Calculated properties

r2SCAN predicts that tetragonal IrCuIn4 (space group P4/mmm) has a basal-plane resistivity due to electron-phonon scattering at room temperature of 9.889 uOhm cm, a c-axis electron-phonon resistivity at room temperature of 11.38 uOhm cm, an electron-phonon interaction constant lambda of 0.424 and an electronic mean free path at room temperature of 10.50 nm.
r2SCAN gives hexagonal Ta2PtAl3 (space group P63/mmc) (on the lattice of Ta2NiAl3) a basal-plane resistivity due to electron-phonon scattering at room temperature of 24.09 uOhm cm, a c-axis electron-phonon resistivity at room temperature of 7.614 uOhm cm, an electron-phonon interaction constant lambda of 0.126 and an electronic mean free path at room temperature of 18.73 nm.
r2SCAN predicts that tetragonal TaTiZnGa (space group I-4m2) (on the lattice of ZrTiZnGa) has a basal-plane resistivity due to electron-phonon scattering at room temperature of 23.01 uOhm cm, a c-axis electron-phonon resistivity at room temperature of 70.66 uOhm cm, an electron-phonon interaction constant lambda of 0.489 and an electronic mean free path at room temperature of 4.626 nm.
r2SCAN gives hexagonal HfZrCSe (space group P-6m2) (on the lattice of HfZrCS) a basal-plane resistivity due to electron-phonon scattering at room temperature of 11.71 uOhm cm, a c-axis electron-phonon resistivity at room temperature of 23.79 uOhm cm, an electron-phonon interaction constant lambda of 0.124 and an electronic mean free path at room temperature of 26.00 nm.
r2SCAN gives hexagonal Ti2VAlC2 (space group P63mc) a basal-plane resistivity due to electron-phonon scattering at room temperature of 24.95 uOhm cm, a c-axis electron-phonon resistivity at room temperature of 54.42 uOhm cm, an electron-phonon interaction constant lambda of 0.220 and an electronic mean free path at room temperature of 7.828 nm.
PBEsol predicts that Ga3NAs2 (space group P3m1) (remark: doubtful) has a basal-plane resistivity due to electron-phonon scattering at room temperature of 72.83 uOhm cm, a c-axis electron-phonon resistivity at room temperature of 180.3 uOhm cm, an electron-phonon interaction constant lambda of 0.205 and an electronic mean free path at room temperature of 9.832 nm.
r2SCAN gives Mo4ZnGaC2 (space group P-6m2) a basal-plane resistivity due to electron-phonon scattering at room temperature of 18.68 uOhm cm, a c-axis electron-phonon resistivity at room temperature of 102.0 uOhm cm, an electron-phonon interaction constant lambda of 0.531 and an electronic mean free path at room temperature of 4.832 nm.
PBEsol gives Mg3Zr (space group P-6m2) a basal-plane resistivity due to electron-phonon scattering at room temperature of 17.06 uOhm cm, a c-axis electron-phonon resistivity at room temperature of 25.40 uOhm cm, an electron-phonon interaction constant lambda of 0.440 and an electronic mean free path at room temperature of 8.338 nm.
r2SCAN predicts that rhombohedral Ti2WAl3 (space group R-3m) has a basal-plane resistivity due to electron-phonon scattering at room temperature of 60.06 uOhm cm, a c-axis electron-phonon resistivity at room temperature of 23.05 uOhm cm, an electron-phonon interaction constant lambda of 0.477 and an electronic mean free path at room temperature of 3.763 nm.
r2SCAN predicts that rhombohedral ordered Ti1.5Zr1.5Au (space group R32) has a basal-plane resistivity due to electron-phonon scattering at room temperature of 49.02 uOhm cm, a c-axis electron-phonon resistivity at room temperature of 49.47 uOhm cm, an electron-phonon interaction constant lambda of 0.467 and an electronic mean free path at room temperature of 3.533 nm.
PBEsol predicts that PtPd2Au (space group P4/mmm) (on the lattice of PtPd2Cu) has a basal-plane resistivity due to electron-phonon scattering at room temperature of 4.151 uOhm cm, a c-axis electron-phonon resistivity at room temperature of 4.504 uOhm cm, an electron-phonon interaction constant lambda of 0.222 and an electronic mean free path at room temperature of 18.05 nm.
r2SCAN gives Mg3In (space group P63/mmc) (on the lattice of Ti3In) a basal-plane resistivity due to electron-phonon scattering at room temperature of 6.334 uOhm cm, a c-axis electron-phonon resistivity at room temperature of 6.714 uOhm cm, an electron-phonon interaction constant lambda of 0.299 and an electronic mean free path at room temperature of 16.89 nm.